DFT results

reactant complex (RC) for HF + Si(OH)(OSiH3)3 → H2O + SiF(OSiH3)3 in the gas phase, singlet; second reactant: a molecular model of a lone silanol; surface modeled: silica by ωB97X-D3(BJ) -> H-F distance (bond that the reaction breaks) 0.95 Å, H-F Mayer bond order (bond that the reaction breaks) 0.89, Si-O distance (bond that the reaction breaks) 1.66 Å, Si-O Mayer bond order (bond that the reaction breaks) 1.18, H-O distance (bond that the reaction forms) 1.68 Å, H-O Mayer bond order (bond that the reaction forms) 0.09
transition state for the gas-phase protolysis reaction TiF4 + HI → TiF3I + HF, on the singlet surface by ωB97X-D3(BJ) -> H-F distance (forming bond) 1.22 Å, H-F Mayer bond order (forming bond) 0.35
reactant complex (RC) for HF + Si(OCH3)(OSiH3)3 → Si(OH)(OSiH3)3 + CH3F in the gas phase, singlet; second reactant: a molecular model of a methoxy group; surface modeled: silica by ωB97X-D3(BJ) -> H-F distance (bond that the reaction breaks) 0.95 Å, H-F Mayer bond order (bond that the reaction breaks) 0.91, C-O distance (bond that the reaction breaks) 1.43 Å, C-O Mayer bond order (bond that the reaction breaks) 0.85, H-O distance (bond that the reaction forms) 1.63 Å, H-O Mayer bond order (bond that the reaction forms) 0.09
gas-phase reaction CH3CH2OH + SiF(OSiH3)3 → HF + Si(OSiH3)3(OCH2CH3), second reactant: a molecular model of a fluoride; surface modeled: silica by ωB97X-D3(BJ) -> H-F distance (new bond in the first product) 0.93 Å, H-F Mayer bond order (new bond in the first product) 0.97, Si-O distance (new bond in the second product) 1.63 Å, Si-O Mayer bond order (new bond in the second product) 1.22, Hirshfeld charge on the Si at the reaction site in the second product 0.60 e
transition state for the gas-phase protolysis reaction MoF6 + HCl → MoClF5 + HF, on the singlet surface by ωB97X-D3(BJ) -> H-F distance (forming bond) 1.23 Å, H-F Mayer bond order (forming bond) 0.34
gas-phase reaction NH3 + SiF(OSiH3)3 → HF + Si(NH2)(OSiH3)3, second reactant: a molecular model of a fluoride; surface modeled: silica by ωB97X-D3(BJ) -> H-F distance (new bond in the first product) 0.93 Å, H-F Mayer bond order (new bond in the first product) 0.97, Si-N distance (new bond in the second product) 1.70 Å, Si-N Mayer bond order (new bond in the second product) 1.31, Hirshfeld charge on the Si at the reaction site in the second product 0.58 e
exit-channel complex of the gas-phase HfF4 + SiH4 → Hf(SiH3)F3 + HF silylation, calculated as a singlet by ωB97X-D3(BJ) -> H-F distance (bond that the reaction forms) 0.96 Å, H-F Mayer bond order (bond that the reaction forms) 0.84
exit-channel complex of the gas-phase TiF4 + SiHCl3 → Ti(SiCl3)F3 + HF silylation, calculated as a singlet by ωB97X-D3(BJ) -> H-F distance (bond that the reaction forms) 0.96 Å, H-F Mayer bond order (bond that the reaction forms) 0.84
product complex for the gas-phase protonolysis reaction MoF5 + HCl → MoClF4 + HF, doublet state by ωB97X-D3(BJ) -> H-F distance (bond that the reaction forms) 0.94 Å, H-F Mayer bond order (bond that the reaction forms) 0.90
the product complex of the gas-phase protolysis IrF6 + (CH3)3CNH2 → Ir((CH3)3CNH)F5 + HF, quartet by ωB97X-D3(BJ) -> H-F distance (bond that the reaction forms) 0.95 Å, H-F Mayer bond order (bond that the reaction forms) 0.89
protolysis transition state (TaF5 + (CH3)2NNH2 → Ta(CH3N(CH3)NH)F4 + HF, gas phase), on the singlet surface by ωB97X-D3(BJ) -> H-F distance (forming bond) 1.11 Å, H-F Mayer bond order (forming bond) 0.55
exit-channel complex of the gas-phase ZrF4 + SiH4 → Zr(SiH3)F3 + HF silylation, calculated as a singlet by ωB97X-D3(BJ) -> H-F distance (bond that the reaction forms) 0.96 Å, H-F Mayer bond order (bond that the reaction forms) 0.83
pre-reaction complex of the gas-phase silylation AlF3 + SiHCl3 → Al(SiCl3)F2 + HF, calculated as a singlet by ωB97X-D3(BJ) -> H-F distance (bond that the reaction forms) 2.62 Å, H-F Mayer bond order (bond that the reaction forms) 0.00
reactant complex of the gas-phase reaction HF + Si(OH)3(Si(OH)3) → SiH(OH)3 + SiF(OH)3, singlet; second reactant: a molecular model of an oxygen vacancy, which is an Si-Si bond; surface modeled: silica by ωB97X-D3(BJ) -> H-F distance (bond that the reaction breaks) 0.96 Å, H-F Mayer bond order (bond that the reaction breaks) 0.88, Si-Si distance (bond that the reaction breaks) 2.33 Å, Si-Si Mayer bond order (bond that the reaction breaks) 0.87, H-Si distance (bond that the reaction forms) 2.84 Å, H-Si Mayer bond order (bond that the reaction forms) 0.00
the reactant complex of the gas-phase reaction HF + Si(NH2)4 → NH3 + SiF(NH2)3, singlet; second reactant: a molecular model of an amino group; surface modeled: silicon nitride by ωB97X-D3(BJ) -> H-F distance (bond that the reaction breaks) 0.98 Å, H-F Mayer bond order (bond that the reaction breaks) 0.83, Si-N distance (bond that the reaction breaks) 1.76 Å, Si-N Mayer bond order (bond that the reaction breaks) 1.03, H-N distance (bond that the reaction forms) 1.62 Å, H-N Mayer bond order (bond that the reaction forms) 0.18
MoF6·HN(CH3)2 adduct preceding gas-phase protolysis to Mo(N(CH3)2)F5 and HF, calculated as a singlet by ωB97X-D3(BJ) -> H-F distance (bond that the reaction forms) 2.21 Å, H-F Mayer bond order (bond that the reaction forms) 0.00
TS of the silylation TiF4(g) + SiHCl3(g) → Ti(SiCl3)F3(g) + HF(g), on the singlet surface by ωB97X-D3(BJ) -> H-F distance (forming bond) 1.11 Å, H-F Mayer bond order (forming bond) 0.50
[HF···SiH(OSiH3)3]‡ transition state on the gas-phase pathway to H2 + SiF(OSiH3)3, singlet path; second reactant: a molecular model of a hydride; surface modeled: silica by ωB97X-D3(BJ) -> H-F distance (breaking bond) 1.24 Å, H-F Mayer bond order (breaking bond) 0.30, Si-H distance (breaking bond) 1.69 Å, Si-H Mayer bond order (breaking bond) 0.47, H-H distance (forming bond) 0.94 Å, H-H Mayer bond order (forming bond) 0.48
TS of the silylation SiF4(g) + SiH4(g) → SiH3SiF3(g) + HF(g), on the singlet surface by ωB97X-D3(BJ) -> H-F distance (forming bond) 1.17 Å, H-F Mayer bond order (forming bond) 0.42
transition state for the gas-phase protolysis reaction MoF6 + H2O2 → Mo(OOH)F5 + HF, on the singlet surface by ωB97X-D3(BJ) -> H-F distance (forming bond) 1.09 Å, H-F Mayer bond order (forming bond) 0.58
WF6·(CH3)3CNH2 adduct preceding gas-phase protolysis to W((CH3)3CNH)F5 and HF, calculated as a singlet by ωB97X-D3(BJ) -> H-F distance (bond that the reaction forms) 2.25 Å, H-F Mayer bond order (bond that the reaction forms) 0.00
reactant complex of the gas-phase reaction HF + Si(NH2)3 → H + SiF(NH2)3, doublet; second reactant: a molecular model of a K centre, which is a threefold Si with an unpaired electron; surface modeled: silicon nitride by ωB97X-D3(BJ) -> H-F distance (bond that the reaction breaks) 0.98 Å, H-F Mayer bond order (bond that the reaction breaks) 0.84, Si-F distance (bond that the reaction forms) 3.51 Å, Si-F Mayer bond order (bond that the reaction forms) 0.00